| formula | symmetry | theory | shear modulus [GPa] | Young's modulus [GPa] |
|---|---|---|---|---|
| VNiPd | Pmmn, no. 59 | r2SCAN meta-GGA | 77 | 202 |